Simulation summary

r2SCAN+rVV10 run on Cs2Sn2Te2Se in C2/m finished: volume = 39.3 Å³/atom
r2SCAN+U run on Na2AgMnF8 in Cmmm finished: volume = 13.5 Å³/atom
DFT (r2SCAN) run on tetragonal Hf2PtSi2 in #127 finished: volume = 16.3 Å³/atom
DFT (r2SCAN) run on monoclinic Pd11In5 in #10 finished: volume = 16.4 Å³/atom